DFT results

[PET-MAD-S 1.6 (machine-learned potential)] stannite copper cadmium germanium selenide (space group I-42m): mean atomic volume = 23.1 Å³ per atom
[HSE06] hexagonal AlGa (space group P-6m2) (remark: doubtful): mean carrier speed at the Fermi energy = 18.28 10⁵ m/s
[PBEsol] Zr2AlC (space group P63/mmc), on the lattice of Ti2AlC: bulk resistivity at room temperature = 46.9 micro-ohm cm
[MS0] Sc3As2S (space group Immm), -3% biaxial strain in the (100) plane: E(ε) − E(0) = 25.25 meV per atom, average in-plane stress (tensile positive) = -6.535 GPa
[HSE06] cubic NbLiCu4 (space group F-43m) (remark: without LO-TO splitting): ω_max(Γ) = 363 cm⁻¹
[HSE06] tetragonal WRu2Co (space group P4/mmm): computed energy gap = 0.00 eV
[PET-MAD-S 1.6 (machine-learned potential)] hexagonal ScTa5 (space group P-62m): c11 = -162.3 GPa, c12 = 464.7 GPa, c13 = 103.2 GPa, c33 = 223.6 GPa, c44 = 8.28 GPa
[PBEsol+DMFT] tetragonal Cr3WSb8 (space group P422): largest persistent d-electron local moment in the paramagnet = 4.015 μB, highest instantaneous on-site magnetic moment of the d electrons = 4.156 μB
[r²SCAN] hexagonal TiZnAl (space group P-6m2), on the lattice of TiZnGa: lowest optical-branch frequency at the BZ center (negative for an imaginary mode) = 106.6 cm⁻¹, phonon contribution to the basal-plane electrical resistivity at room temperature = 49.51 micro-ohm cm, phonon-limited electrical resistivity ρ_c at room temperature = 14.18 micro-ohm cm, λ_e-ph = 0.249, electron mean free path at room temperature = 7.914 nm
[PET-OMat-S (machine-learned potential)] orthorhombic AgCu2Sn (space group Amm2) (remark: without LO-TO splitting): ω_max(Γ) = 190 cm⁻¹
[PBEsol] monoclinic TlHfS2Cl (space group P2_1/m), -1.5% uniaxial strain along [010] (remark: doubtful): total (electronic + ionic) dielectric constant = 24.4
[PET-OMat-S (machine-learned potential)] tetragonal TiMoPt6 (space group P4/mmm) (remark: without LO-TO splitting): ω_max(Γ) = 228 cm⁻¹